CaPr2YZn2 [P4mm, no. 99]
functional: r2SCAN
density: 5.25 g/cm³
energy above competing phases: 33 meV/atom
states at Fermi level: 1.01 per eV per atom

BaAu2SiSe4 [I222]
functional: r2SCAN+rVV10
density: 6.74 g/cm³
energy above competing phases: 26 meV/atom
cohesive energy: 4.03 eV/atom

Ag3Be8Ga2AlO14 [P-3m1]
functional: r2SCAN
density: 5.28 g/cm³
energy above competing phases: 50 meV/atom
cohesive energy: 5.51 eV/atom

TiPdAu3 [Cm, no. 8]
functional: LDA
density: 15.94 g/cm³
energy above competing phases: -39 meV/atom
states at Fermi level: 0.33 per eV per atom

AgScV2Te4 [R3m]
functional: r2SCAN
density: 6.06 g/cm³
energy above competing phases: 74 meV/atom
cohesive energy: 3.88 eV/atom

Sr7LaSi16 [P6/mmm]
functional: r2SCAN+rVV10
density: 3.73 g/cm³
energy above competing phases: 62 meV/atom
cohesive energy: 4.38 eV/atom
states at Fermi level: 0.58 per eV per atom

TaMoN [P4/nmm, no. 129]
functional: r2SCAN
density: 13.06 g/cm³
energy above competing phases: 19 meV/atom
cohesive energy: 7.01 eV/atom
states at Fermi level: 0.23 per eV per atom

Sr2C12HF [P-6m2, no. 187]
functional: r2SCAN
density: 3.29 g/cm³